PBE+D3(BJ) predicts that SnCdO2 (P4mm, no. 99) has a mean atomic volume of 17.0 Å³/atom.